Calculated properties

| Compound | Symmetry | Method | Remark | Result |
|---|---|---|---|---|
| Ti2VMoS8 | Pmm2 | r²SCAN+rVV10 | doubtful | extinction coefficient at 589 nm 1.090 |
| orthorhombic HfCuPb | Pnma, no. 62 | r2SCAN | doubtful | extinction coefficient at 589 nm 2.929 |
| KBrI6 | R-3m | DD-RSH-CAM | doubtful | extinction coefficient at 589 nm 0.000 |
| Nb3WCN2 | Imm2 | PBEsol | doubtful: two programs disagree under PBEsol | extinction coefficient at 589 nm 3.826 |
| tetragonal Ag₂Bi₂ZrO₄Se₂ | I4/mmm, no. 139 | HSE06 | doubtful | extinction coefficient at 589 nm 0.188 |
| cubic Cs₂CuRhF₆ | Fm3̄m, no. 225 | PBEsol | doubtful: two programs disagree under PBEsol | extinction coefficient at 589 nm 1.101; refractive index at 193 nm 1.720; extinction coefficient at 193 nm 0.819 |
| Ta4AlGa | Cmmm | r2SCAN | doubtful: two programs disagree under PBEsol | extinction coefficient at 589 nm 3.019 |
| trigonal Hf₂Pt₃Si₄ | P3̄m1, no. 164 | PBEsol | doubtful: two programs disagree under PBEsol | extinction coefficient at 589 nm 2.377; refractive index at 193 nm 2.261 |